DFT results

Crystal & Symmetry & System & Method & Remark & Result & experiment \\
\hline
NaLi(BF₄)₂ & C2/m & - & PBE & - & density ρ 2.28 g cm⁻³; decomposition energy (negative if stable) 8 meV atom⁻¹; cohesive energy Ec 4.99 eV atom⁻¹ & - \\
Ce₂Re₃Si₅ & P4/mnc & - & r2SCAN & - & formation energy from the elements -0.6 eV atom⁻¹ & - \\
vacancy-ordered double perovskite K₂PdCl₆ & Fm-3m & - & r²SCAN+rVV10 & - & Cl₂ release energy 1.57 eV per molecule; first-step weight loss due to Cl₂ release 17.8 % & - \\
Tl3VSe4 & I-43m & - & r2SCAN & - & density ρ 6.79 g cm⁻³; decomposition energy (negative if stable) -65 meV atom⁻¹; cohesive energy Ec 3.29 eV atom⁻¹ & - \\
ordered Cs₀.₇₅Li₀.₂₅Sn & Pmmn & - & PBE & - & formation energy from the elements -0.3 eV atom⁻¹ & - \\
Bi6Mg3Te2Br8 & P-1 & - & r²SCAN+rVV10 & - & formation energy from the elements -0.9 eV atom⁻¹ & - \\
Cs₂RbScAs₂O₆ & P-3m1 & - & HSE06 & - & calculated Eg 4.3 eV & - \\
Yb₅Ge₃ & P6₃/mcm & - & r2SCAN & the magnetic order is undecided & magnetic moment per atom 0.2 μB per atom & - \\
Li₂PtF₆ & P4₂/mnm & - & HSE06 & - & calculated Eg 4.8 eV & - \\
TmBiO₃ & R3c & - & r2SCAN & 4f moments left out & magnetic moment per atom 0.0 μB per atom & - \\
Cs₃PbF₅ & P6₃mc & - & r2SCAN & - & density ρ 4.60 g cm⁻³; decomposition energy (negative if stable) 42 meV atom⁻¹; cohesive energy Ec 3.76 eV atom⁻¹ & - \\
Ti₇Sb & Im-3m & - & PBE & - & magnetic moment per atom 0.0 μB per atom & - \\
LiLuGeO₄ & P2/c & - & r2SCAN & - & density ρ 7.41 g cm⁻³; cohesive energy Ec 5.62 eV atom⁻¹ & - \\
NiICl & I4/m & - & r²SCAN+rVV10 & - & formation energy from the elements -0.7 eV atom⁻¹ & - \\
LaCu3Fe4O12 & Im-3 & - & r²SCAN linear response, mean field & - & linear-response MFA antiferromagnetic transition temperature T_N 781 K & - \\
Be₃CoN₃ & P6₃/mmc & - & r2SCAN & - & formation energy from the elements -0.7 eV atom⁻¹ & - \\
CuMg(OH)₂F₂ & Fdd2 & - & r²SCAN+rVV10 & - & magnetic moment per atom 0.0 μB per atom & - \\
BaMgPH & P4/nmm & - & r2SCAN & - & V/N 22 Å³/atom & - \\
ScCrN2 & R-3m & - & r2SCAN & - & calculated Eg 1.4 eV & - \\
trigonal Ge₂Sb₂Te₅ & - & - & rev-vdW-DF2 & - & V/N 31 Å³/atom & - \\
RbTl₄Cl₅ & P2₁ & no spin & r²SCAN+rVV10 & - & formation energy from the elements -1.4 eV atom⁻¹ & - \\
Sc₅Ti₃Rh₂Cd₂ & F-43m & no spin & r2SCAN & - & calculated Eg 0.0 eV & - \\
MgH2 & I41/amd & - & r2SCAN & - & density ρ 1.30 g cm⁻³; decomposition energy (negative if stable) 33 meV atom⁻¹; cohesive energy Ec 2.36 eV atom⁻¹ & MgH2 (P42/mnm): density = 1.44 g/cm³, cohesive energy = 658.3 kJ/mol (enthalpy of atomisation at 298 K) \\
Sr₃La₆Co₂N₉ & I4/mmm & - & PBE & - & V/N 18 Å³/atom & - \\
ScTi₃S₆ & Cmc2₁ & - & r2SCAN & the magnetic order is undecided & magnetic moment per atom 0.0 μB per atom & - \\
Eu₂HfO₄ & Cmce & - & r2SCAN & - & density ρ 8.68 g cm⁻³; decomposition energy (negative if stable) 34 meV atom⁻¹; cohesive energy Ec 6.57 eV atom⁻¹ & - \\
Ag₂CuMnO₄ & C2/m & - & r²SCAN+U & - & density ρ 6.83 g cm⁻³; decomposition energy (negative if stable) -37 meV atom⁻¹ & - \\
Mn₂Ni₂SnAs & I-42d & - & r2SCAN & - & magnetic moment per atom 1.2 μB per atom & - \\
KCu₃S₃ & P4/nmm & - & r2SCAN & - & formation energy from the elements -0.5 eV atom⁻¹ & - \\
AlPO₄ tridymite & P6₃mc & - & r2SCAN & - & formation energy from the elements -2.8 eV atom⁻¹ & AlPO4 (phase not stated): formation enthalpy = -1733.8 kJ/mol (single crystal, 298 K) \\
Bi₂MgTe₄ & R-3m & - & r²SCAN+rVV10 & - & calculated Eg 1.0 eV & - \\
CuMnTe₂ & Pna2₁ & - & r2SCAN & - & magnetic moment per atom 1.0 μB per atom & - \\